Simulation summary

| formula | space group | theory | theoretical largest eigenvalue gap in the neighborhood of the Fermi level [eV] | theoretical gap between the highest occupied and lowest unoccupied levels [eV] |
|---|---|---|---|---|
| triclinic Hg2Zn4S3Se3 | P1 | TM | 0.629 | 0.629 |